DFT results

Crystal	Symmetry	System	Method	Remark	Theoretical energy gap [eV]
BiPbAsI2	P-6m2, #187	-	HSE	doubtful: the step to a band edge, which was taken from another method's bands, may not hold here	0.00
CaMgAsI	Pmm2	+3% biaxial strain in the (001) plane, other dimensions held	mBJ	-	2.02
Hf3Zr	Pmm2	+1.2% biaxial strain in the (010) plane	WC	-	0.00
GeSb2SeTe3	R3m, #160	-	r2SCAN+rVV10	-	0.00